formula  space group  theory  result
C28H34  P-1  r2SCAN+rVV10  conduction-band density-of-states effective mass 7.7 m_e; effective conduction band density of states (300 K) 5.4e+20 per cm³; energy difference between the first and second conduction bands 0.49 eV; effective mass (holes) 5.0 m_e; mdh* 6.3 m_e; effective valence band density of states (300 K) 4e+20 per cm³
tetragonal SnCoLa5  P4/mmm  r2SCAN  computed electronic band gap Eg with SOC included 0.00 eV
hexagonal Zn3Ir2NiLa3  P-62m  r2SCAN  n(La 5d) per atom summed over filled states 2.5; occupied La 5d band center relative to the Fermi level -2.67 eV; n(La 4f) per atom summed over filled states 0.2; occupied La 4f band center relative to the Fermi level -1.92 eV; n(Ni 3d) per atom summed over filled states 9.0; occupied Ni 3d band center relative to the Fermi level -1.61 eV
tetragonal Pd12Mg3Sc  P4/mmm  r2SCAN  shear modulus of elasticity 44.8 GPa; tensile modulus 122 GPa; Poisson coefficient 0.36; ρ 9.45 g/cc; K 147 GPa; universal anisotropy index (5G_V/GR + KV/KR − 6) 1.8
orthorhombic GaAu2RhBa8  Cmmm  r2SCAN  Ba-5d N(EF) per eV per Ba atom 0.73; Rh-4d N(EF) per eV per Rh atom 0.10; Au-5d N(EF) per eV per Au atom 0.017; Ga-4s N(EF) per eV per Ga atom 0.071; Ga-4p N(EF) per eV per Ga atom 1.31
tetragonal MgAgYF6  P4_2nm  r2SCAN  valence-band hole effective mass within the ab plane 3.3 m_e
orthorhombic Cm(CN2)F  Cmcm  r2SCAN  average electron effective mass 1.40 m_e
Cs3Ce3SnS8  R-3m  r2SCAN+rVV10  net spin moment 0.16 Bohr magnetons per atom